Crystal & Symmetry & System & Method & Work function [eV] \\
\hline
HT-PtTiGe & - & (100) slab & r2SCAN meta-GGA & 3.7 \\
Pd3NbTa2 & No. 51 & (102) slab & r2SCAN meta-GGA & 4.5 \\
In7Pt2Sc & No. 139 & (116) slab & r2SCAN meta-GGA & 4.3 \\
PtScSr & No. 129 & (001) slab & r2SCAN+rVV10 & 2.4 \\
kotulskite (PdTe) & - & (10-11) slab & r2SCAN meta-GGA & 4.8 \\
δ-SnAu & - & (10-11) slab & RPBE & 4.3 \\
LaScPt2Ge2 & P-3m1 & (01-12) surface & r2SCAN meta-GGA & 3.3 \\
Pd3SrO4 & No. 223 & (100) slab & r2SCAN meta-GGA & 3.4 \\
Pd2Rh & No. 139 & (105) slab & RPBE & 4.8 \\
InPd2Sr2 & No. 15 & (11-1) slab & r2SCAN meta-GGA & 2.9 \\
YAu & Cmcm & (101) surface & r2SCAN+rVV10 & 3.5 \\
GeTe2 & P-3m1 & (01-12) surface & r2SCAN+rVV10 & 5.2 \\